Computed values

With PBEsol, we obtain for Mg2Pd3Sn2 (R3m) a lowest zone-center optical phonon frequency (negative if imaginary) of 64.06 cm-1, an e-ph resistivity at 300 K (I ∥ ab) of 11.35 uOhm cm, a phonon-induced electrical resistivity in the c direction at 300 K of 15.59 uOhm cm, a λ_e-ph of 0.388 and an average distance an electron travels between collisions at 300 K of 11.12 nm. Calculations on NbV2SiC4 (P3m1) with HSE06 yield a lowest zone-center optical phonon frequency (negative if imaginary) of 92.05 cm-1.